First-principles data

[DFT-PBEsol] InGa3BAs5 in R3m, at 8 GPa (remark: doubtful: the average over energy may be far from the value at the Fermi level itself, and can even change the other way): density of states within about 0.2 eV of the Fermi level = 0.044 states/eV per atom
[DFT (LDA)] CsZnBi in P4/nmm, tetragonal: elastic constant C33 = 31.80 GPa, elastic constant C44 = 5.63 GPa, Poisson's ratio (Hill average) = 0.287, longitudinal speed of sound in a polycrystal = 2.237 km/s, transverse speed of sound in a polycrystal = 1.222 km/s, elastic Debye temperature = 126.9 K
[MACE-MPA-0 (machine-learned potential)] CrMn3 in Pm-3m, cubic: volume = 11.5 Å³/atom
[rev-vdW-DF2] HfTi2S6 in P-31m: volume = 19.9 Å³/atom
[DFT-PBEsol] beta-lutetium pyrosilicate, pressurized to 3 GPa: electron effective mass = 0.46 m_e
[DFT (r2SCAN)] Ni2V2O7 in C2/c (remark: not the ground state): electron effective mass = 2.13 m_e
[DFT (LDA)] HfZrMn4 in F-43m, spins parallel: magnetic moment = 0.36 μB/atom
[HSE06+D3] C2N4O4S3 in C2/c, monoclinic, pressurized to 4.5 GPa: calculated band gap = 2.39 eV